Computed values

transition-state theory on HSE06-D3(BJ)//r2SCAN+rVV10 gives the reaction Si-H* + InCl3 → Si-InCl2* + HCl (ligand exchange on a hydrogen-ended surface) on (2×1) dimer reconstruction of silicon (100) bearing one chemisorbed hydrogen atom on each dimer atom (1.18 nm² cell) (remark: not checked against measurements; a higher saddle may lie on the way; other bonds change too) a log10 of the rate constant of crossing the barrier in s⁻¹ (from the adsorbed state, 300 °C) of 4.1 and a log10 of the rate constant of crossing the barrier in s⁻¹ (from the adsorbed state, 400 °C) of 5.4.
transition-state theory on rev-vdW-DF2//r2SCAN+rVV10 predicts that the reaction OH* + N2H4 → NHNH2* + H2O (surface group's replacement) on hydroxylated α-Al2O3(0001), with 15.3 bridging OH per nm² (1.37 nm² cell) (remark: not checked against measurements; a higher saddle may lie on the way; the product isn't quite the equation's; the products lie above the transition state) has a log10 of the rate constant of crossing the barrier in s⁻¹ (from the adsorbed state, 100 °C) of -22.7, a log10 of the rate constant of crossing the barrier in s⁻¹ (from the adsorbed state, 200 °C) of -15.0, a log10 of the rate constant of crossing the barrier in s⁻¹ (from the adsorbed state, 300 °C) of -10.0 and a log10 of the rate constant of crossing the barrier in s⁻¹ (from the adsorbed state, 400 °C) of -6.5.
transition-state theory on rev-vdW-DF2//r2SCAN+rVV10 gives the reaction O-H* + WF6 → O-WF5* + HF (first ligand exchange) on hydroxylated cubic bixbyite Y2O3(111) with 3.1 bridging OH groups per nm² (1.94 nm² cell) (remark: r2SCAN+rVV10 missed its lab check on barriers; a higher saddle may lie on the way; a more strongly bound state lies off this path; other bonds change too) a log10 of the rate constant of crossing the barrier in s⁻¹ (from the adsorbed state, 100 °C) of -6.8, a log10 of the rate constant of crossing the barrier in s⁻¹ (from the adsorbed state, 200 °C) of -2.7, a log10 of the rate constant of crossing the barrier in s⁻¹ (from the adsorbed state, 300 °C) of -0.1 and a log10 of the rate constant of crossing the barrier in s⁻¹ (from the adsorbed state, 400 °C) of 1.8.
transition-state theory on r2SCAN+rVV10 predicts that the etch step (*O)2SiF2 + Cl(g) → (*O)SiClF2 + *O• (Cl• breaking the Si-O back bond, from the Si side; once the site has reacted with 1 HF) on a-SiO2 with 4.1 F/nm² (at a site where one Si atom starts bonded to F at 1.56, F at 1.57, O at 1.60, O at 1.60 Å, 1.45 nm² cell) (remark: this method missed its lab check on barriers; one patch of a glass that a learned potential made; one site of one small amorphous model; semilocal DFT tends to lower or remove radicals' barriers; the surface is metastable, as it has a lower form) has a log10 of the rate constant of crossing the barrier in s⁻¹ (from the adsorbed state, 25 °C) of -9.5, a log10 of the rate constant of crossing the barrier in s⁻¹ (from the adsorbed state, 250 °C) of -0.4 and a log10 of the rate constant of crossing the barrier in s⁻¹ (from the adsorbed state, 600 °C) of 4.4.